compound; space group; system; functional; result
MnCoPd3Ni3; No. 115; -; SevenNet-l3i5 (machine-learned potential); volume per atom 12.9 A^3/atom
PbGe2C; No. 156; -; rev-vdW-DF2; "DOS within ~0.2 eV of EF 0.509 states/eV per atom; average band velocity magnitude at EF 6.381 10⁵ m/s"
K2BaSnO4; No. 12; (100) plane strained biaxially by +3.6%; HSE06@PBE; theoretical Eg 3.04 eV
Ni3Cu3Sn2; Pm; -; DFT (r2SCAN); DOS within ~0.2 eV of EF 0.467 states/eV per atom